Calculated properties

formula  system  functional  remark  result
α-cristobalite SiO2(101) with 4.9 single silanols per nm²  etch step (*O)2Si(OH)2 + H2O(g) → (*O)Si(OH)3 + *OH (H2O breaking the Si-O back bond; once the site has reacted with 1 H2O), 1.63 nm² cell  transition-state theory on RPBE//r2SCAN+rVV10  r2SCAN+rVV10 missed its lab check on barriers; a higher saddle may lie on the way  log₁₀ of the barrier-crossing rate (s⁻¹ per free site) from the gas phase at 250 °C and 1 Torr -9.8; log₁₀ of the barrier-crossing rate (s⁻¹ per free site) from the gas phase at 600 °C and 1 Torr -5.3; log10 of the elementary-step rate constant in s⁻¹ from the adsorbed state at T = 25 °C -12.8; log10 of the elementary-step rate constant in s⁻¹ from the adsorbed state at T = 250 °C -2.2; log10 of the elementary-step rate constant in s⁻¹ from the adsorbed state at T = 600 °C 3.4
(2×1)-reconstructed Si(100) carrying one H on every dimer atom  etch step (*O)(*Si)(*SiH)SiF + HF(g) → (*O)(*SiH)SiF2 + *SiH (HF breaking the Si-Si back bond; O inserted in one of its back bonds), 1.18 nm² cell  transition-state theory on rev-vdW-DF2//r2SCAN+rVV10  r2SCAN+rVV10 missed its lab check on barriers  log10 r (r in s⁻¹ per free site) from the gas phase at 1 Torr, 25 °C -16.5; log10 r (r in s⁻¹ per free site) from the gas phase at 1 Torr, 250 °C -8.1; log10 r (r in s⁻¹ per free site) from the gas phase at 1 Torr, 600 °C -3.5; log10 k$_{ads}$→TS (s⁻¹) at 25 °C, adsorbed state as reactant -12.5; log10 k$_{ads}$→TS (s⁻¹) at 250 °C, adsorbed state as reactant -1.8; log10 k$_{ads}$→TS (s⁻¹) at 600 °C, adsorbed state as reactant 3.9
H-terminated Si$_{0.5}$Ge$_{0.5}$(100)-(2×1) with one H per dimer atom  etch step (*Ge)(*GeH)(*Si)SiF + HF(g) → (*Ge)(*GeH)SiF2 + *SiH (HF breaking the Si-Si back bond), at the Si that starts bonded to F at 1.61, Si at 2.36, Ge at 2.40 and Ge at 2.46 Å, whose 2.36 Å bond breaks, 1.22 nm² cell  transition-state theory on HSE06-D3(BJ)//r2SCAN+rVV10  r2SCAN+rVV10 missed its lab check on barriers; one random arrangement of the alloy  log₁₀ of the barrier-crossing rate (s⁻¹ per free site) from the gas phase at 25 °C and 1 Torr -19.1; log₁₀ of the barrier-crossing rate (s⁻¹ per free site) from the gas phase at 250 °C and 1 Torr -9.6; log₁₀ of the barrier-crossing rate (s⁻¹ per free site) from the gas phase at 600 °C and 1 Torr -4.4; log10 of the elementary-step rate constant in s⁻¹ from the adsorbed state at T = 25 °C -14.4; log10 of the elementary-step rate constant in s⁻¹ from the adsorbed state at T = 250 °C -2.9; log10 of the elementary-step rate constant in s⁻¹ from the adsorbed state at T = 600 °C 3.3
otherwise H-covered 4H-SiC(000-1)  reaction SiCl2(g) + CH3* → CH2(SiHCl2)* (insertion in a surface bond) at a surface C atom, a neighbouring C bears H, 0.98 nm² cell  transition-state theory on rev-vdW-DF2//r2SCAN+rVV10  not checked against measurements  log10 r (r in s⁻¹ per free site), from the gas phase at 1 Torr and 1100 °C -3.6; log10 r (r in s⁻¹ per free site), from the gas phase at 1 Torr and 1350 °C -2.7; log10 r (r in s⁻¹ per free site), from the gas phase at 1 Torr and 1600 °C -1.9
Ge(001)-(2×1) with all other surface sites capped by H  reaction Si3H8(g) → Si2H5* + SiH3* (dissociative adsorption) at the two atoms of one dimer (bare Ge and bare Ge), 2.56 nm² cell  transition-state theory on HSE06-D3(BJ)//r2SCAN+rVV10 with a ωB97M-V cluster correction  r2SCAN+rVV10 missed its lab check on barriers; one fragment hasn't reached its own site  log10 r (r in s⁻¹ per free site), from the gas phase at 1 Torr and 300 °C 2.7; log10 r (r in s⁻¹ per free site), from the gas phase at 1 Torr and 400 °C 2.3; log10 r (r in s⁻¹ per free site), from the gas phase at 1 Torr and 500 °C 2.0; log10 k$_{ads}$→TS (k in s⁻¹) at 300 °C 9.0; log10 k$_{ads}$→TS (k in s⁻¹) at 400 °C 9.4; log10 k$_{ads}$→TS (k in s⁻¹) at 500 °C 9.7
β-Si3N4(0001) with 6.0 NH2 and 6.0 NH per nm²  reaction N-SiH(NMe2)2* + N2H4 → N-SiH(NMe2)(NHNH2)* + HNMe2 (co-reactant's ligand exchange; following N-H* + SiH(NMe2)3 → N-SiH(NMe2)2* + HNMe2; the grafted Si is bonded to one NH of the surface), 1.50 nm² cell  transition-state theory on r2SCAN+rVV10  this method missed its lab check on barriers; a higher saddle may lie on the way  log10 r (r in s⁻¹ per free site), from the gas phase at 1 Torr and 100 °C -12.4; log10 r (r in s⁻¹ per free site), from the gas phase at 1 Torr and 200 °C -9.5; log10 r (r in s⁻¹ per free site), from the gas phase at 1 Torr and 300 °C -7.6; log10 r (r in s⁻¹ per free site), from the gas phase at 1 Torr and 400 °C -6.2; log10 k$_{ads}$→TS (k in s⁻¹) at 100 °C -7.6; log10 k$_{ads}$→TS (k in s⁻¹) at 200 °C -3.5